According to PBEsol, the (110) facet of Al1 Co1 Rh2 in #225 (8.3 Å film) (remark: doubtful) has a spin polarisation near the Fermi level of -72.65 %.
According to PBEsol, a neutral Ne interstitial in Hf3N in P6322 (24-atom cell) (remark: doubtful: the average over energy may be far from the value at the Fermi level itself, and can even change the other way) has a near-Fermi-level density of states (DOS, window half-width ≈ 0.4 eV) of 0.501 states/eV per atom.